Calculated properties

Within rev-vdW-DF2, H transfer from adsorbed CH₃CH(CH₃)OH to the surface, leaving adsorbed CH₃C(CH₃)OH, on Ir(111) already bearing 1.9 MeCp ligands per square nanometer (1.61 nm² cell) is found to have a breaking C-H bond distance at the TS of 1.63 Å, a magnitude of the TS imaginary frequency with the slab atoms held fixed of 786 cm^-1, a q_Bader(ads) at the TS of 0.06 e and a zero-point energy correction to the forward activation energy of -0.18 eV.
the reaction CHC(O)CHC(O)O* + O* → CC(O)CHC(O)O* + OH* on Rh(100) was studied in rev-vdW-DF2, where its breaking C-H bond distance at the TS equals 1.36 Å, its forming H-O bond distance at the TS equals 1.30 Å, its magnitude of the TS imaginary frequency with the slab atoms held fixed equals 1608 cm^-1, its q_Bader(ads) at the TS equals -1.81 e and its zero-point energy correction to the forward activation energy equals -0.11 eV.
Within rev-vdW-DF2, the reaction NiCp(NO)* → Ni(cyclo[CCHCHCHCH])(NO)* + H* on Ni-terminated δ-Ni2Si(100) (axes b < a < c) precovered with 15.3 Si per nm² (1.05 nm² cell) (remark: a lower path, on which other bonds change too, may exist) is found to have a breaking C-H bond distance at the TS of 1.60 Å, a magnitude of the TS imaginary frequency with the slab atoms held fixed of 1124 cm^-1, a q_Bader(ads) at the TS of -2.76 e and a zero-point energy correction to the forward activation energy of -0.20 eV.
the bond-breaking step (CH₃)₂NNH₂* → CH₃N(CH₂)NH₂* + hydrogen adatom on molybdenum (110) with a preadsorbed (CH₃)₃CN density of 2.9 nm⁻² (1.75 nm² cell) was studied in rev-vdW-DF2, where its breaking C-H bond distance at the TS equals 1.41 Å, its magnitude of the TS imaginary frequency with the slab atoms held fixed equals 1061 cm^-1, its q_Bader(ads) at the TS equals -0.32 e and its zero-point energy correction to the forward activation energy equals -0.13 eV.
the reaction Ru(CH2CHCH2)2(cod)* → Ru(CH2CHCH2)(CH2CHCH)(cod)* + H* on Ru(0001) precovered with 7.5 NH per nm² (1.59 nm² cell, cod: 1,5-cyclooctadiene) was studied in rev-vdW-DF2 (remark: the layer has a lower arrangement that the search missed), where its breaking C-H bond distance at the TS equals 1.55 Å, its magnitude of the TS imaginary frequency with the slab atoms held fixed equals 784 cm^-1, its q_Bader(ads) at the TS equals -0.43 e and its zero-point energy correction to the forward activation energy equals -0.23 eV.
Within rev-vdW-DF2, the reaction cyclo[CH2CH2CH2CH2CH2]* → cyclo[CH2CH2CH2CH2CH]* + H* on Al/Ru-terminated RuAl(110) is found to have a breaking C-H bond distance at the TS of 1.61 Å, a magnitude of the TS imaginary frequency with the slab atoms held fixed of 879 cm^-1, a q_Bader(ads) at the TS of -0.23 e and a zero-point energy correction to the forward activation energy of -0.14 eV.
Within rev-vdW-DF2, the reaction Zr(MeCp)* → Zr(cyclo[C(CH3)CHCCHCH])* + H* on Al-terminated D023-ZrAl3(110) is found to have a breaking C-H bond distance at the TS of 1.62 Å, a magnitude of the TS imaginary frequency with the slab atoms held fixed of 1193 cm^-1, a q_Bader(ads) at the TS of -0.41 e and a zero-point energy correction to the forward activation energy of -0.20 eV.
the reaction CH3NH* → CH2NH* + H* on Al-terminated Ni2Al3(10-11) was studied in rev-vdW-DF2 (remark: the barrier may be too low, as DFT didn't follow the whole path), where its breaking C-H bond distance at the TS equals 2.12 Å, its magnitude of the TS imaginary frequency with the slab atoms held fixed equals 95 cm^-1, its q_Bader(ads) at the TS equals -0.93 e and its zero-point energy correction to the forward activation energy equals -0.16 eV.